PBEsol gives Si: silicon with 1 N and 2 Si added, structure ef841d an energy relative to the starting structure of 0.57 eV.